DFT results

Fr2LiYAt6 in I4/mmm, point defect Te_At, 1 in every 18 substituted by CAM-B3LYP => theoretical gap between filled and empty levels 3.337 eV, net spin moment of the cell 1 μB, largest spin moment on one atom 0.541 μB
ordered In0.375Ga0.625P in Cm, neutral point defect Ga_i, periodic cell with 48 atoms by mTASK => theoretical gap between filled and empty levels 0.000 eV
AlVO4 in F-43m, point defect Ru_V, 1 in every 4 substituted by DD-RSH-CAM => theoretical gap between filled and empty levels 5.522 eV, net spin moment of the cell 1 μB, largest spin moment on one atom 0.588 μB
Al7P6As in R3m, neutral P vacancy (site 3 of 6), 56-atom cell by HSE => theoretical gap between filled and empty levels 0.000 eV
ordered Ta0.375Nb0.625P in Amm2, point defect Ti_Nb (site 3 of 4), 1 in every 10 substituted by vdW-DF => theoretical gap between filled and empty levels 0.000 eV
ordered GaAs0.375Sb0.625 in Amm2, neutral point defect Ga_As (site 2 of 2), periodic cell with 32 atoms by GGA-PBEsol => theoretical gap between filled and empty levels 0.000 eV
Ge7S2Se3Te2 in Cm by r²SCAN => theoretical gap between filled and empty levels 0.196 eV, theoretical widest gap near the Fermi level 0.203 eV
ordered Si0.5Ge0.5 in P4_122 by GFN1-xTB (tight binding) => theoretical gap between filled and empty levels 0.190 eV
Bi2O2Te in I4/mmm by r2SCAN+rVV10 => theoretical gap between filled and empty levels 0.111 eV
BaCuSb in P6_3/mmc, point defect Sn_Sb, 1 in every 8 substituted by PBEsol+D3(BJ) => theoretical gap between filled and empty levels 0.000 eV
In6NP3As2 in Pm, neutral point defect V_In (site 5 of 6), periodic cell with 24 atoms by GGA-PBEsol => theoretical gap between filled and empty levels 0.000 eV
Ca2YAgSe4 in P2/m, point defect As_Se (next to 2 Ag, 3 Ca and 1 Y), 1 in every 16 substituted by DD-PBE0 => theoretical gap between filled and empty levels 0.000 eV